Calculated properties

r2SCAN meta-GGA predicts that CoCu3Sn6 in P21/c has a shortest distance between two atoms of 2.540 Å.

mBEEF predicts that a slab cut parallel to the (10-11) plane of Fe3SnGe (about 8 Å thick (on the ordered crystal's own axes), with Os for the outermost Fe) has a work function of 4.82 eV.

HSE06 hybrid DFT gives a cubic Cs2SiH6(110) slab in Fm-3m, no. 225 (8.9 Å film) a distance between the film's outermost nuclei of 8.135 Å and a shortest distance between two atoms of 1.583 Å.

r2SCAN meta-GGA gives a hexagonal PtNi2Cu3(11-20) slab in P-6m2, no. 187 (5.2 Å film) a surface energy of 1.93 J/m2.

r2SCAN meta-GGA predicts that rhombohedral CoNiSn4 in R-3m, no. 166 has a density of states within about 0.2 eV of the Fermi level of 0.338 states/eV per atom.

DFT (PBEsol) gives Cu on the Co site (Cu_{Co}) in cubic La3CoSn in Pm-3m, no. 221 (1 in 8) a density of states within about 0.4 eV of the Fermi level of 0.764 states/eV per atom.

DFT-LDA predicts that tetragonal TaAuAl in P4/nmm, no. 129 (remark: doubtful: it includes the strain energy of another functional's geometry) has a formation energy of -0.26 eV/atom.

MACE-MPA-0 (machine-learned potential) predicts that a neutral vacancy on the As sublattice (V_{As}) in orthorhombic Rb2GeAs2 in Ibam, no. 72 (30-atom cell, from the pure elements) has a formation energy of 1.10 eV.

r²SCAN+rVV10 predicts that tetragonal VPd14Ga in P4/mmm, no. 123 has a density of states within about 0.4 eV of the Fermi level of 1.065 states/eV per atom.

r²SCAN+SOC predicts that rock-salt YS in Fm-3m has a theoretical band gap of 0.00 eV. As measured, it has a band gap of 0 eV (a metal, no gap).

HSE12s gives a monoclinic ordered CaS0.8Se0.2(110) slab in C2/m, no. 12 (7.6 Å film) a theoretical smallest direct gap of 2.935 eV.

HSE12s predicts that a slab cut parallel to the (10-10) plane of Hf2Si (about 12 Å thick) has a density of states within about 0.2 eV of the Fermi level of 0.519 states/eV per atom.

WC gives rhombohedral SrAu3 in R-3m, no. 166 a density of states within about 0.2 eV of the Fermi level of 0.326 states/eV per atom and a mean Fermi velocity of 8.031 10⁵ m/s.

HSEsol gives an orthorhombic LiCaBi(100) slab in Pnma, no. 62 (11.5 Å film) (remark: doubtful: the cell's symmetry or starting geometry may have kept it from a lower structure) an electron affinity of 2.85 eV.

r2SCAN meta-GGA gives an orthorhombic Bi2S2Se(100) slab in Immm, no. 71 (12.2 Å film) an electron affinity of 3.84 eV.

evGW@r²SCAN predicts that MgZrTiO5 in Cmc21 has a theoretical widest gap near the Fermi level of 6.482 eV and a theoretical gap between filled and empty levels of 6.482 eV.

r2SCAN meta-GGA predicts that rhombohedral Sc4RhPd2In in R-3m, no. 166 has a lattice constant a of 4.730 Å and a lattice constant c of 23.12 Å.

DFT (PBEsol) gives the (010) surface of MgPdGa in Pnma (6.3 Å film) a surface energy of 1.23 J/m2.

r²SCAN+rVV10 predicts that a neutral vacancy on the O sublattice (V_{O}) in tetragonal Sc4CNO2 in I4/mmm, no. 139 (40-atom cell) has a density of states within about 0.4 eV of the Fermi level of 0.207 states/eV per atom.

r²SCAN+D3(BJ) gives Zr substituting for Sn in chalcopyrite ZnSnAs2 in I-42d (1 in 8) (remark: doubtful: it includes the strain energy of another functional's geometry) a substitution energy of -0.65 eV.

r²SCAN+D3(BJ)-ATM+SOC gives an orthorhombic CaAuZn3(110) slab in Cmcm, no. 63 (20.5 Å film) a density of states within about 0.2 eV of the Fermi level of 0.442 states/eV per atom.

DFT (PBEsol) gives an orthorhombic Zr3GeO(110) slab in Cmcm, no. 63 (6.7 Å film) a work function of 3.53 eV.

DFT (PBEsol) predicts that a neutral vacancy on the Y sublattice (V_{Y}) (site 1 of 2) in orthorhombic LaY3Te4 in Cmmm, no. 65 (48-atom cell) has a density of states within about 0.4 eV of the Fermi level of 0.587 states/eV per atom.

r2SCAN meta-GGA predicts that neutral C in an interstitial position (C_{i}) in tetragonal Ba2Al7Ge in P-4m2, no. 115 (40-atom cell) has a largest shift of a host atom of 0.299 Å.